an interstitial O2 molecule in amorphous In-Ga-Zn oxide (In:Ga:Zn = 2:1:2), at a site beside a void where it rests at charge 0 as a triplet O2 molecule, with O bonded to no metal, and O bonded to no metal by DFT-r2SCAN (remark: a learned potential made the glass; not checked against measurements, and a related check on crystals missed; one site in one model) => transition level below conduction band (0/-1) 0.19 eV
KTaO3 with the perovskite structure, epitaxial (001) film at -2% misfit strain, P4mm symmetry, a_pc ≤ b_pc, single-domain state at 0 K, strain held fixed by DFT-PBEsol (remark: the same calculation in r2SCAN+rVV10 missed its lab check; the cell is polar, so this may be a frozen ferroelectric's response; r2SCAN+rVV10 missed a lab check of how strain shifts anatase's soft mode; the soft mode is very sensitive to the pseudopotentials) => polarization induced by 1 MV/cm (normal to the film, in the softer sense) 2.55 μC/cm², energy density stored at 1 MV/cm (normal to the film, in the softer sense) 1.31 J/cm³
amorphous SiO2 with 4.1 OH per nm², reaction Ru(tmm)(CO)3 → Ru(tmm)(CO)2* + CO (Ru(tmm)(CO)3 = tricarbonyl(trimethylenemethane)ruthenium) at a full inhibitor layer of 1,2,4-triazole (bound by triazole + OH* → C2H2N3* + H2O; 3.4 per nm²), less one molecule per cell,, 1.45 nm² cell by HSE06-D3(BJ)//r2SCAN+rVV10 (remark: not checked against measurements; one patch of a glass that a learned potential made; the slab has a lower form) => transition-state energy (relative to the separated reactants) 1.29 eV, activation barrier (from the adsorbed state) 1.99 eV, shift of the transition-state energy by the inhibitor (inhibited less uninhibited surface, each at its best site) 0.35 eV, reaction energy (from the separated reactants to the adsorbed products) 0.98 eV, reaction energy (from the separated reactants to the separated products) 1.26 eV
InGaZnO4 (P2/m, No. 10), tungsten at the gallium position (W_Ga), ordered cations, spin moment of 0 μB in the +3 charge state and 1 μB in the +2 charge state by DFT-r2SCAN (remark: such barriers missed their lab check, and real ones can be far lower) => classical capture barrier from the configuration-coordinate curves (hole capture at charge +2) 0.07 eV
gaseous VO(OiPr)2⁺, singlet, cation of: diisopropoxooxovanadium by ωB97X-D3(BJ) => Hirshfeld charge on the V atom 0.90 e, Hirshfeld charge on the lone O on the central V -0.21 e, Hirshfeld charge on each isopropoxo ligand 0.16 e
overlayer of SiCl on Si-terminated MnP-type RhSi(011) (axes b < a < c), supercell area of 1.58 nm² by RPBE//rev-vdW-DF2 (remark: not checked against measurements; at best metastable in rev-vdW-DF2) => mean formation energy per adsorbate (11.4 per nm², against SiH4(g), HCl(g) and H2(g)) -0.37 eV
O interstitial near the amorphous HfO2/amorphous In3GaZn2O8 interface, 5.8 Å into the amorphous In3GaZn2O8 from interface 2, bonded to 1 O at charge +2, bonded to 1 Ga + 2 In + 1 Zn at charge -2, Fermi level at the VBM of amorphous In3GaZn2O8, against O2 molecules by DFT-r2SCAN (remark: one site in one model; the defect moves or rebonds away from this site; not converged with the cell's size; not checked against measurements) => formation energy (charge +1) 1.19 eV, formation energy (charge -2) 2.41 eV
NH2O⁻-induced splitting of Si(OSiH3)2F-OSiH3 (SiO2 model cluster) at its Si–O bond under aqueous conditions, 3 extra explicit H2O, [etchant] = 1 M, associative pathway by PBE0-D3(BJ)/SMD//B3LYP-D4 (remark: this method missed its lab check) => Gibbs energy barrier at 25 °C (largest rise from the reactants or any minimum reached first) 56.4 kJ/mol, log10 of the Eyring rate per bond in s⁻¹ (25 °C, 1 mol/L of etchant) 2.9
dissociative electron attachment to gas-phase CoBr(CO)3 producing CoBr(CO)2⁻ and CO by r2SCAN-D4//ωB97X-D3(BJ) (remark: not checked against measurements; a ground state's spin is unsure) => thermochemical threshold energy at 0 K -0.99 eV
the gas-phase dissociative ionization e⁻ + SnCl3(SMe) → SnCl2(SMe)⁺ + Cl + 2 e⁻ by ωB97M-V//ωB97X-D3(BJ) (remark: not checked against measurements) => thermochemical threshold energy at 0 K 11.45 eV
clean TiN (100) facet, reaction [C4H7O]* + Ru(dmbd)(CO)3 → [C4H7O]Ru(dmbd)(CO)2* + CO (Ru(dmbd)(CO)3 = tricarbonyl(2,3-dimethylbutadiene)ruthenium) at a full inhibitor layer of butanal (bound by butanal → C4H7O* + ½ H2; 5.6 per nm²), surface cell area 1.78 nm² by r2SCAN+rVV10 (remark: a spectator ligand has slipped on or left its metal) => Bader charge of the reacting O atom at the transition state -1.24 e, Bader charge of the reacting Ru atom at the transition state 0.99 e, Bader charge of the reacting C atom at the transition state 1.17 e
bond scission of adsorbed CH3CH that gives CH2CH* and H* on rhodium (211) by harmonic transition-state theory on r2SCAN+rVV10//rev-vdW-DF2 (remark: the same calculation in rev-vdW-DF2 missed its lab check on barriers; the slab's lower magnetic state isn't used) => log10 of the forward rate constant in s⁻¹ (200 °C) 10.3, log10 of the forward rate constant in s⁻¹ (300 °C) 10.7, log10 of the forward rate constant in s⁻¹ (400 °C) 11.0, log10 of the backward rate constant in s⁻¹ (300 °C, per site at unit coverages) 7.5